Calculated properties

Within r2SCAN, the (11-20) surface of Mn4Co3 (space group R-3) (ending in MnCo over 2 Mn) is found to have a vacuum work function of 4.2 eV.
Within r2SCAN, a (0 1 1) slab of MgZnRhO4 (space group Imma) (terminated by Zn over 3 O) is found to have a vacuum work function of 6.3 eV.
Within r2SCAN, a (1 1 0) slab of monoclinic dicopper tin trisulfide (terminated by Cu over S, Cu and S) is found to have a vacuum work function of 4.0 eV.
Within r2SCAN, the (110) surface of Ti2Ni (space group Fd-3m) (ending in 0.5 Ni (out of Ti2Ni) over Ti3Ni2) is found to have a vacuum work function of 4.0 eV.
Within r2SCAN, the (01-15) surface of Sc8CN3 (space group R-3m) (ending in 2 Sc over 2 N) is found to have a vacuum work function of 3.3 eV.
Within r2SCAN, a (1 0 0) slab of Tb3Al2 (space group P42/mnm) (terminated by 2 Al over Tb) is found to have a vacuum work function of 3.4 eV.
A (1 1 0) slab of Cu2CdSnSe3S (space group Cm) (terminated by half a layer of Se over Cd) was studied in r2SCAN, where its vacuum work function equals 5.1 eV.
Within r2SCAN, a (11-20) slab of Fe6Al2B (space group P-62m) (terminated by Fe over 2 Fe) is found to have a vacuum work function of 4.6 eV.